Computed values

BN (F-43m, no. 216), stretched along [100], otherwise unconstrained; r²SCAN; lowest phonon frequency (over a small supercell's wavevectors without the translations, negative if imaginary, at 22.5% tensile strain): 12.05 THz; lowest phonon frequency (over a small supercell's wavevectors without the translations, negative if imaginary, at 25% tensile strain): 9.06 THz
CaF2 (Fm-3m, no. 225), fluorite structure, uniaxial tension along [110], all other stress components relaxed; r²SCAN (remark: past the first instability in r2SCAN); lowest phonon frequency (over a small supercell's wavevectors without the translations, negative if imaginary, at 12.5% tensile strain): -1.43 THz; lowest phonon frequency (over a small supercell's wavevectors without the translations, negative if imaginary, at 20% tensile strain): -3.76 THz
Si3N4 (P63/m, no. 176), β-Si3N4-type phase, (01-10)[2-1-10] slip system, shear with all other strains free to relax; r²SCAN; lowest phonon frequency (over a small supercell's wavevectors without the translations, negative if imaginary, at 19.2% shear strain): 4.17 THz
GaAs (F-43m, no. 216), stretched along [110], otherwise unconstrained; r²SCAN; lowest phonon frequency (over a small supercell's wavevectors without the translations, negative if imaginary, at 20% tensile strain): 1.76 THz